Calculated properties

With HSE06, we obtain for C$_{12}$H$_{18}$N$_4$O$_2$ (C2/c) a calculated E$_g$^dir of 4.53 eV and a calculated E$_g$^SOC of 4.53 eV.